Computed values

formula & case & theory & result \\
\hline
gaseous AlMe(acac) & name: (acetylacetonato)(methyl)aluminium & ωB97X-D3(BJ) & Hirshfeld charge on Al 0.28 e; methyl ligand charge (Hirshfeld) -0.21 e; Hirshfeld fragment charge q(acac) -0.07 e; integrated spin density on the Al atom (Hirshfeld partitioning) 0.80; spin population on the CH₃ ligand from Hirshfeld analysis 0.10; Hirshfeld spin population on the acetylacetonato ligand 0.10 \\
gaseous AlHF2⁻ & doublet, anion of: difluorohydridoaluminium & ωB97X-D3(BJ) & Hirshfeld charge on Al 0.03 e; Hirshfeld charge on H -0.24 e; partial charge per F atom (Hirshfeld) -0.40 e; integrated spin density on the Al atom (Hirshfeld partitioning) 0.83; integrated spin density on the H atom (Hirshfeld partitioning) 0.08; Hirshfeld spin population on each F atom 0.04 \\
gaseous AlCl2(OMe) & name: dichloro(methoxo)aluminium & ωB97X-D3(BJ) & Hirshfeld charge on Al 0.61 e; least positive Hirshfeld charge at a single Cl center -0.20 e; maximum Hirshfeld atomic charge q_max(Cl) -0.19 e; sum of Hirshfeld atomic charges over the OCH3 ligand -0.23 e \\
gaseous Al(OMe)⁺ & doublet, cation of: methoxoaluminium & ωB97X-D3(BJ) & Hirshfeld charge on Al 1.06 e; sum of Hirshfeld atomic charges over the OCH3 ligand -0.06 e; integrated spin density on the Al atom (Hirshfeld partitioning) 0.95; Hirshfeld spin population on the methoxy ligand 0.05 \\
gaseous Al(CF3)3⁻ & doublet, anion of: tris(trifluoromethyl)aluminium & ωB97X-D3(BJ) & Hirshfeld charge on Al 0.15 e; Hirshfeld charge on each trifluoromethyl ligand -0.38 e; integrated spin density on the Al atom (Hirshfeld partitioning) 0.77; Hirshfeld spin population on each trifluoromethyl ligand 0.08 \\
gaseous Al(NMe2)3 & name: tris(dimethylamido)aluminium & ωB97X-D3(BJ) & Hirshfeld charge on Al 0.58 e; Hirshfeld charge on each NMe2 ligand -0.19 e \\
gaseous Al(CF3)2 & name: bis(trifluoromethyl)aluminium & ωB97X-D3(BJ) & Hirshfeld charge on Al 0.48 e; Hirshfeld charge on each trifluoromethyl ligand -0.24 e; integrated spin density on the Al atom (Hirshfeld partitioning) 0.78; Hirshfeld spin population on each trifluoromethyl ligand 0.11 \\
gaseous AlH2(NEtMe2)⁺ & singlet, cation of: (ethyldimethylamine)dihydridoaluminium & ωB97X-D3(BJ) & Hirshfeld charge on Al 0.58 e; Hirshfeld net atomic charge of each hydrogen atom bonded only to the central aluminum atom -0.12 e; Hirshfeld charge on the ethyldimethylamine ligand 0.67 e \\
gaseous Al(CF3)2⁻ & singlet, anion of: bis(trifluoromethyl)aluminium & ωB97X-D3(BJ) & Hirshfeld charge on Al -0.09 e; Hirshfeld charge on each trifluoromethyl ligand -0.46 e \\
gaseous AlCl2(NMe3)⁻ & singlet, anion of: dichloro(trimethylamine)aluminium & ωB97X-D3(BJ) & Hirshfeld charge on Al -0.13 e; partial charge per Cl atom (Hirshfeld) -0.41 e; Hirshfeld charge on the trimethylamine ligand -0.05 e \\
gaseous AlCl & name: aluminium monochloride & ωB97X-D3(BJ) & Hirshfeld charge on Al 0.26 e; Hirshfeld charge on Cl -0.26 e \\
gaseous Al(SiH3)Cl⁻ & singlet, anion of: chloro(silyl)aluminium & ωB97X-D3(BJ) & Hirshfeld charge on Al -0.18 e; q_Hirshfeld(SiH3) -0.43 e; Hirshfeld charge on Cl -0.40 e \\